First-principles data

Q: What does ωB97M-V//ωB97X-D3(BJ) give for the gas-phase dissociative ionization e⁻ + CH2NHMe → CH3NHCH⁺ + H + 2 e⁻ (parent molecule: methylaminomethyl radical) (remark: not checked against measurements)?
A: The reaction threshold energy from thermochemistry at 0 K is 10.84 eV.

Task: estimate the HSE06 result for P on Si's site with added H near the interface of HfO2/SiO2 on Si0.75Ge0.25(001) strained to Si (3.1 Å into Si0.75Ge0.25 from interface 1 (top (001) face of Si0.75Ge0.25, in contact with SiO2)) (remark: one site in one model; its depth differs with its charge; this method missed its lab check).
Answer: P-31 isotropic hyperfine constant (A_iso) on the maximum-spin atom, charge state +1 441.9 MHz

Q: What does r²SCAN ΔSCF on r²SCAN+rVV10 geometries give for an O atom (in OS; bonded to S) of reacted SOCl2 (split into OS (on Rh) and 2 × Cl (on Rh)) on Rh(111) (clean surface) (surface coverage 1.01 nm⁻²) (remark: not checked against measurements; other products may be lower)?
A: The ΔE_B(O 1s) relative to S-bonded O in SOCl2 gas with the surface's pre-adsorption work function added is -4.19 eV, the initial-state part of BE(O 1s) + Φ(adsorbate-free surface) − BE(1s of S-bonded O in SOCl2 gas) is -0.76 eV and the final-state component ΔE_final of the O 1s shift from O bonded to S in SOCl2 gas, after addition of the work function of the surface without adsorbate is -3.43 eV.

Task: estimate the r²SCAN+rVV10 result for Pd_2 supported on CH3-passivated Si(111), every top-layer Si atom capped by a single CH3 (lowest-energy structure found, unreacted with the surface) (remark: this method missed its lab check; an atom lies within the surface; a much lower form may have been missed; rests on an intact structure that is metastable against reacting with the surface; a lower structure may have been missed; this method wrongly makes the bulk metal magnetic; the heaped form may be barely stable, or a saddle).
Answer: formation energy per atom with respect to bulk metal 2.54 eV

Q: What does r²SCAN+rVV10 give for the etch step (*CH2)(*O)2SiF + CH3F(g) → (*O)2SiF2 + *CH2(CH3) (CH3F breaking the Si-C back bond; CH2 in place of one of the site's O neighbours) on α-cristobalite SiO2(101) with 4.9 single silanols per nm² (1.63 nm² cell) (remark: the product probably lies well above its usual form)?
A: The ZPE correction to the reaction energy (separated reactants → product) is 0.11 eV.

Task: estimate the r²SCAN-D4//ωB97X-D3(BJ) result for the gas-phase dissociation PMe2(NCO) → PMe2 + NCO (remark: not checked against measurements).
Answer: bond dissociation energy at 0 K 3.70 eV

Q: What does r²SCAN on HSE06 geometries give for Al on Si's site next to interstitial O in beta-Si3N4 (space group P63/m) (charge +1, spin 1, about C1 symmetry, nucleus: O with 1 N at 1.45 Å and 1 Al at 1.92 Å, part of the defect, 3.63 Å from the atom with the most spin) (remark: the sign means little, as η is near 1)?
A: The oxygen-17 quadrupole coupling constant (QCC) is -14.8 MHz.

Q: What does LDA on r²SCAN+rVV10 geometries give for a free-standing (100) film of 6 cation layers cut from brookite (Pbca) TiO2 (indexed on a 9.2 × 5.4 × 5.1 Å cell, with 1 NH3 taken up on each face per 28 Å² cell) (remark: not checked against measurements; sensitive to the arrangement of H)?
A: The absolute difference in E_vac between the top and bottom surfaces is 0.00 eV.